Within PBE, orthorhombic Ti$_{3}$GeO$_{8}$ [Cmmm] (+2.4% biaxial strain in the (010) plane, other dimensions held) is found to have a theoretical bandgap energy of 1.36 eV.